{"formula": "amorphous InGaZnO4 of low density (4.75 g/cm³)", "case": "Ga atom (bonded to 4 O; 2.82 Å from the defect) at interstitial H (charge +1; as a hydroxyl; nearest metals In at 2.8 Å, In at 2.8 Å, Ga at 2.8 Å, In at 2.9 Å and Ga at 2.9 Å)", "xc": "r2SCAN meta-GGA", "remark": "not checked against measurements; a learned potential made the glass; without the cell's charged background, about 0.2 eV higher per unit of positive charge; with the core hole its sign may differ", "Ga 1s binding energy shift without final-state effects, relative to the Ga average in the defect-free film [eV]": -0.01, "initial-state gallium 1s core-electron binding energy minus that of the same atom without the defect [eV]": 0.13}
{"formula": "gaseous Mo(CO)", "case": "name: carbonylmolybdenum", "xc": "B2GP-PLYP-D3(BJ)//ωB97X-D3(BJ)", "electronic energy difference E(septet) − E(quintet) [eV]": 0.25}
{"formula": "bare Ru(0001)", "case": "reaction [CHO2]* + Hf(NMe2)4 → NMe2* + [CHO2]Hf(NMe2)3* (Hf(NMe2)4 = tetrakis(dimethylamido)hafnium) at a full inhibitor layer of HCOOH (bound by HCOOH → CHO2* + ½ H2; 7.6 per nm²), less one molecule per cell,, 1.57 nm² cell", "xc": "rev-vdW-DF2//r²SCAN+rVV10", "remark": "not checked against measurements; from a constrained structure, not a true saddle", "ΔE‡ relative to the separated reactants [eV]": 0.87, "ETS − EIS, with the adsorbed state as initial state (IS) [eV]": 1.64}
{"formula": "gaseous CoCp(CO)(NCMe)", "case": "NCMe: acetonitrile", "xc": "PBE0-D3(BJ)", "remark": "a ground state's spin is unsure", "shortest Co-C bond length (center to ligand) [Å]": 1.718, "maximum Co-C distance between the central atom and its ligands [Å]": 2.113, "Co-N bond distance, center to ligand [Å]": 1.818, "q_IAO of the central Co [e]": 0.66, "net Bader charge on the Co center [e]": 0.67}